Task: estimate the PBEsol on HSE06 geometries result for Au on Ga's site in InGaZnO4 (space group P2/m) (Ga and Zn ordered in rows, charge +1, spin 1/2, about Cs symmetry, nucleus: In with 6 O at 2.13 to 2.23 Å, 4.85 Å from the atom with the most spin, mean of 2 alike) (remark: the sign means little, as η is near 1).
Answer: C_Q(¹¹⁵In) 153 MHz

Task: estimate the HSE06 result for a Ni atom occupying an In lattice site (NiIn) in bixbyite In2O3 (charge 0, spin 1/2, on the In site with 6 O at a mean 2.18 Å, about Ci symmetry, nucleus: In with 6 O at 2.12 to 2.24 Å, 3.79 Å from the atom with the most spin, mean of 2 alike).
Answer: C_Q(¹¹⁵In) -136 MHz, asymmetry parameter η 0.66, atomic spin population (Voronoi partitioning) 0.001 electrons, s contribution to the site's PAW-sphere spin magnetisation 0.001 electrons and N_d↑ − N_d↓ in the atom's PAW sphere -0.001 electrons